Simulation summary

* YbGaSn (space group P63/mmc): BEEF-vdW magnetic moment 0.0 Bohr magnetons per atom
* Ta3N4 (space group Amm2): r2SCAN meta-GGA magnetic moment 0.0 Bohr magnetons per atom
* RaZr4S8 (space group R-3m): r2SCAN meta-GGA magnetic moment 0.0 Bohr magnetons per atom
* Ho3Mg2Si2P2 (space group R-3m): r2SCAN meta-GGA (remark: 4f moments left out) magnetic moment 0.0 Bohr magnetons per atom
* Rh2S (space group Fm-3m): GGA-PBEsol magnetic moment 0.0 Bohr magnetons per atom
* Zr2SnB2 (space group P-6m2): r2SCAN meta-GGA magnetic moment 0.0 Bohr magnetons per atom
* K3InF6 (space group R-3): r2SCAN meta-GGA magnetic moment 0.0 Bohr magnetons per atom
* YSbBr6 (space group R3): HSE06+D3 magnetic moment 0.0 Bohr magnetons per atom
* ordered Ga0.5Al0.5Se (space group P-3m1): r²SCAN+D4 magnetic moment 0.0 Bohr magnetons per atom
* LiZnSi (space group F-43m): r2SCAN meta-GGA magnetic moment 0.0 Bohr magnetons per atom
* alpha-TeO2 (space group P41212): r2SCAN meta-GGA magnetic moment 0.0 Bohr magnetons per atom
* antimony(III) chloride (space group R-3): r²SCAN+D4 magnetic moment 0.0 Bohr magnetons per atom
* Ca2Cu (space group Pnma): r²SCAN+rVV10 magnetic moment 0.0 Bohr magnetons per atom
* Fe2N (space group Pnnm): r2SCAN meta-GGA magnetic moment 0.0 Bohr magnetons per atom [measured: Fe2N (ζ, Pbcn): saturation moment per atom = 0.033 μB (0 K)]
* Lu7Pd2Te2 (space group Imm2): r2SCAN meta-GGA magnetic moment 0.0 Bohr magnetons per atom
* MgB (space group P63/mmc): r²SCAN+rVV10 magnetic moment 0.0 Bohr magnetons per atom